First-principles data

- monoclinic HfO2, fluorine-titanium pair (F_O–Ti_Hf), in its lowest form at each charge: DD-r2SCAN (remark: the supercell may bias an open shell's anisotropy; not checked against measurements) slope of defect formation energy vs. (001) biaxial tensile strain, charge state -1, Fermi level at VBM -39 meV/%, formation energy strain slope, uniaxial tension ∥ [100], q = -1, E_F − E_VBM = 0 -76 meV/%
- monoclinic Ga2O3, native oxygen interstitial (O_i), in its lowest form at each charge: DFT (r2SCAN) (remark: the supercell may bias an open shell's anisotropy; not checked against measurements) slope of defect formation energy vs. (001) biaxial tensile strain, charge state +1, Fermi level at VBM -136 meV/%, formation energy strain slope, uniaxial tension ∥ [100], q = +1, E_F − E_VBM = 0 -18 meV/%
- α-quartz SiO2 (P3221), As on Si's site next to B on Si's site, in its lowest form at each charge: DFT (r2SCAN) (remark: the supercell may bias an open shell's anisotropy; not checked against measurements) slope of defect formation energy vs. (001) biaxial tensile strain, charge state +1, Fermi level at VBM 73 meV/%, dE_f/dε for uniaxial stress ∥ [100] (ε > 0 in tension, q = +1, E_F = E_VBM, min. over orientations) 22 meV/%, formation energy change per unit tensile strain under [100] uniaxial stress, highest value over orientations, q = +1, E_F at the valence band maximum 40 meV/%
- monoclinic ZrO2 (P2_1/c), oxygen vacancy defect (v_O), in its lowest form at each charge: hybrid DFT (HSE06) (remark: the supercell may bias an open shell's anisotropy; not checked against measurements) slope of defect formation energy vs. (001) biaxial tensile strain, charge state +1, Fermi level at VBM 49 meV/%, formation energy strain slope, uniaxial tension ∥ [100], q = +1, E_F − E_VBM = 0 32 meV/%